Q: What does r2SCAN+rVV10 give for Li3PO2S2 [P21, No. 4]?
A: The magnetic moment is 0.00 μB per atom.